LiPrSb in P4/nmm, (112)-oriented surface by r2SCAN => surface energy σ 0.83 J m-2
RbGe3As3 in Pnma by strained cells' stresses (r2SCAN) => AMSET input longitudinal modulus 31 GPa
Sr14Nb6O29 in P1, element: O by BSE on r2SCAN => redshift of the first oxygen K-edge peak from the conduction band onset by the Bethe-Salpeter equation 1.4 eV, O K-edge linear dichroism 3.16 Mb
AgSn2Se3 in Immm, (010)-oriented surface by r2SCAN+rVV10 => vacuum work function 4.48 eV
GaP, temperature: 300, grain: 1 by r2SCAN => c-axis phonon thermal conductivity κ_ph at T = 300 K (Boltzmann transport equation, r²SCAN meta-GGA) 102.07 W/m-K [measured: thermal conductivity = 0.8 W/(cm K)]
LiNO3 in R-3c by r2SCAN+rVV10 => K_0 51 GPa [measured: bulk modulus = 40 GPa]
BaHgSn in P63/mmc by r2SCAN+rVV10 => heat of formation -0.72 eV/atom
Ag2GeS3 in Cc by r2SCAN => net spin moment 0.00 μB per atom
Zr3P in P42/n, (510)-oriented surface by r2SCAN => surface energy σ 1.91 J m-2
NdAl2Ge2 in P-3m1 by phonons alone in r2SCAN, at 300 K => r2SCAN electron mean free path at 300 K, including any spin-orbit correction 9.4 nm, phonon contribution to the electrical resistivity at 300 K at the r2SCAN level, with any spin-orbit coupling (SOC) correction included 20.16 uOhm cm
Ba3Rh(CN)3 in P63/m by r2SCAN's bands fitted to HSE06's (with spin-orbit coupling) => band gap used in the calculation (HSE06 with spin-orbit coupling) 0.97 eV
La2In3Ge3 in Pmmm by r2SCAN => atomic volume 24.4 Å³/atom
NdSb3Te6 in P21/m by HSE06+D3 (remark: 4f levels left out) => calculated smallest direct band-gap energy E_g,dir 0.83 eV, calculated band gap in the presence of spin-orbit coupling 0.50 eV
Ta4SiB in P4/mcc, (101) surface by r2SCAN => surface energy σ 3.18 J m-2
antiperovskite Mn4N by r2SCAN, for the best-conducting or the mean polarisation (remark: above a zero of ε1 at 0.65 eV that is too damped to count) => lowest plasmon energy (best-conducting or mean polarization) 12.90 eV
Mn2CoAl in F-43m by r2SCAN => heat of formation -0.29 eV/atom
Ba5CrN5 in C2/m by r2SCAN+rVV10 => K_0 38 GPa
MnPt5 in Cmmm by r2SCAN => largest site-resolved magnetic moment 4.09 μ_B, magnetisation μ_0M 0.67 T, unsigned degree of spin polarisation at E_F 23 %, FM stabilisation energy against the most favourable competing order 5 meV per magnetic atom
Rb3Mo2Br9 in P63/mmc by r2SCAN+U+rVV10 with independent particles and r2SCAN+U+rVV10's gap, at long wavelengths => IPA birefringence Δn(0) in the static limit 0.020, static refractive index in the independent-particle approximation 1.96
Ti4TaOs in C2/m, (20-1)-oriented surface by r2SCAN => surface energy σ 2.27 J m-2
La2WO6 in Pmn21, (110) surface by r2SCAN => surface energy σ 0.84 J m-2
Si2Se in Cmcm by HSE06 => minimum vertical separation between the two lowest conduction bands near the CBM (HSE06, up to 5 eV) 0.67 eV
Cr8Ru in I4/mmm by r2SCAN => shear modulus 117 GPa, modulus of elasticity 269 GPa
Y4PtZn in F-43m, (211) surface by r2SCAN => surface energy σ 1.18 J m-2